Simulation summary

Calculations on BaCdGaGe$_2$ (I$\bar{4}$m2) with PBEsol (remark: without LO-TO splitting) yield a highest-frequency Γ mode without LO–TO splitting of 194 cm-1.
With r2SCAN, we obtain for BaSr$_2$NiO$_4$ (C2/c) (P = 2.5 GPa) a softest optical mode frequency at q = 0 (negative if unstable) of -276.3 cm-1.
Calculations on AgInTe2O8 (C2/m) (+1.5% biaxial strain in the (001) plane) with r²SCANh yield a theoretical E$_g$ (direct) of 1.337 eV, an energy difference ΔE with respect to the unstrained lattice of 1.369 meV atom⁻¹ and a mean in-plane stress σ$_∥$ (positive = tensile) of 1.060 GPa.
Calculations on BaTiF$_6$ (R$\bar{3}$m) (+2.4% [11$\bar{2}$0] uniaxial strain) with G0W0+BSE yield an electron–hole binding energy of the lowest direct excitonic state of 3.067 eV, a lowest bright exciton energy of 6.220 eV and a real part of the complex refractive index at 589 nm with excitonic effects of 1.604.
With PBEsol, we obtain for CdSiF$_6$ (R$\bar{3}$) ((10$\bar{1}$0) plane strained biaxially by +2%) a softest optical mode frequency at q = 0 (negative if unstable) of 97.10 cm-1.
Calculations on LiZrPtGa (F$\bar{4}$3m) with LDA yield a theoretical energy gap of 1.36 eV.
With PBEsol, we obtain for Mg2CdZnTe4 (R3m) an E$_{form}$ of -0.50 eV atom⁻¹.
With PET-OMAD-S (machine-learned potential), we obtain for CuAgZnGeS$_4$ (I$\bar{4}$) ([110], [001] shear strain component = +2.25%) (remark: without LO-TO splitting) a highest-frequency Γ mode without LO–TO splitting of 358 cm-1.